crystal	system	functional	remark	result
reaction Al(Me-amd)(CH3)2* → Al(Me-amd)(CH3)* + CH3* on Ru(0001)	Me-amd: N,N'-dimethylacetamidinate	harmonic transition-state theory on rev-vdW-DF2	this method missed its lab check on barriers; a bond is so stretched that an adsorbate may be little more than its pieces	log10(kf/s⁻¹) at 200 °C 12.0; log10(kf/s⁻¹) at 300 °C 12.1; log10(kf/s⁻¹) at 400 °C 12.2
the reaction MoO* → Mo* + O* on Mo(111)	-	harmonic transition-state theory on rev-vdW-DF2	this method missed its lab check on barriers	log10(kf/s⁻¹) at 200 °C 3.4; log10(kf/s⁻¹) at 300 °C 5.1; log10(kf/s⁻¹) at 400 °C 6.3; log10 of the reverse rate constant in s⁻¹ at 300 °C, per site at unit coverages 6.8
CH3CHC(O)CHCCC* → CH2CHC(O)CHCCC* + H* on Ir(211)	-	harmonic transition-state theory on rev-vdW-DF2	this method missed its lab check on barriers	log10(kf/s⁻¹) at 200 °C 8.1; log10(kf/s⁻¹) at 300 °C 8.9; log10(kf/s⁻¹) at 400 °C 9.4; log10 of the reverse rate constant in s⁻¹ at 300 °C, per site at unit coverages 4.0
Langmuir–Hinshelwood step RhCl(PF3)2* + Si* → Rh(PF3)2* + SiCl* on the (111) surface of Rh precovered with 10.2 Si per nm²	slab cell with a surface area of 1.57 nm²	harmonic transition-state theory on r²SCAN+rVV10//rev-vdW-DF2	the same calculation in rev-vdW-DF2 missed its lab check on clean surfaces' barriers; an adsorbed state may be short-lived; it may split as it lands; the surface itself rearranges; the barrier may be too low, as DFT didn't follow the whole path; the slab's lower magnetic state isn't used; may be too fast, as any rise to the separated fragments isn't counted	log10 k_fwd (s⁻¹ per site, unit coverages) at 200 °C 6.3; log10 k_fwd (s⁻¹ per site, unit coverages) at 300 °C 7.4; log10 k_fwd (s⁻¹ per site, unit coverages) at 400 °C 8.2